MgLaYO4 (I4mm) by TPSS → conduction-band effective mass 0.53 m0
Sr2HfZrO6 (P4/mmm), 10 GPa by PBEsol → conduction-band effective mass 0.46 m0
NaNbN2 (R-3m) by PBEsol → conduction-band effective mass 0.60 m0
Ru4GeSi3 (R3) by r2SCAN (remark: doubtful: the gap is so narrow that the bands may be inverted) → conduction-band effective mass 1.16 m0
HgZnSiSe2S2 (P-4), under biaxial strain of -1.5% in the (110) plane by PBE+D3(BJ) → conduction-band effective mass 0.18 m0
BaO6BrCl (Cc) by PBEsol (remark: doubtful) → conduction-band effective mass 1.77 m0
BaO (P4/nmm) by PBE+D3(BJ) → conduction-band effective mass 0.44 m0 [expt.: BaO (phase not stated): electron mass 0.86 m_e (500 to 700 K, polaron, Hall mobility)]
orthorhombic ZnSiN2 by revPBE+D3(BJ) → conduction-band effective mass 0.34 m0
Cs2AgAlF6 (Fm-3m) by PBEsol → conduction-band effective mass 0.52 m0
AlSe, nanosheet, uniaxial strain of +1.5% parallel to the shortest primitive vector, no Poisson relaxation by GLLB-SC → conduction-band effective mass 0.36 m0
Sc2SeTe2, sheet, +3% uniaxial strain in its plane, at right angles to a shortest lattice vector by PBE (remark: doubtful) → conduction-band effective mass 0.57 m0
MgGeC2N4 (C2/m), lattice fixed to that of MgSnC2N4 by PBE → conduction-band effective mass 0.45 m0
Sc7InN8 (P2/m), 12 GPa by PBE (remark: doubtful) → conduction-band effective mass 0.24 m0
K3Ta2NbO9 (P-3m1) by PBE → conduction-band effective mass 0.41 m0
Si3Se2O4 (C2) by PBE → conduction-band effective mass 0.45 m0
Sr2BiNbO6 (Amm2) by PBEsol → conduction-band effective mass 1.68 m0
CsLuTi2O6 (Amm2), at 3 GPa by AM05 → conduction-band effective mass 1.57 m0
HgMg2Te3 (P3m1) by mBJ → conduction-band effective mass 0.14 m0
HfSiO4 (I4_1md) by PBE → conduction-band effective mass 0.49 m0
Sn2HfGeN4 (Cm), +0.75% uniaxial strain along [100] by PBE → conduction-band effective mass 0.52 m0
Ag2AlGaSe4 (I-4) by WC → conduction-band effective mass 0.09 m0
W3MoS8 (Imm2), +0.8% biaxial strain in the (010) plane by GFN1-xTB (tight binding) → conduction-band effective mass 0.77 m0
Ge4SeS3 (Pm) by LDA (VWN) → conduction-band effective mass 0.26 m0
TiO2 (Fd-3m), under biaxial strain of -2.25% in the (110) plane by GLLB-SC → conduction-band effective mass 1.14 m0 [expt.: unstrained TiO2 (anatase, I41/amd): electron mass 1 m_e (smallest effective mass, slightly oxygen-deficient)]
cubic LaAlO3 (Pm-3m), +1% biaxial strain in the (001) plane, other dimensions held by PBEsol → conduction-band effective mass 0.53 m0
YSc3AlInN6 (Pmm2) by PBEsol → conduction-band effective mass 0.35 m0
GeHfO4 (P-3m1), P3m1-type order, 38% pairs of dissimilar atoms by r2SCAN+rVV10 → conduction-band effective mass 0.47 m0
Li3SrAlTe4 (P-43m), under biaxial strain of -1% in the (001) plane by r2SCAN → conduction-band effective mass 0.33 m0
In3Al3PAs5 (Cm), under uniaxial strain of -1.5% in the [001] direction by LDA → conduction-band effective mass 0.05 m0
Ta2O5 (Pmmn), under biaxial strain of -1% in the (100) plane by PBE (remark: doubtful: the cell's symmetry or starting geometry may have kept it from a lower structure) → conduction-band effective mass 0.42 m0
BaCl2 (Pnma), under biaxial strain of -1.5% in the (100) plane by rSCAN → conduction-band effective mass 0.65 m0
GeO2 (C2221) by GLLB-SC → conduction-band effective mass 0.53 m0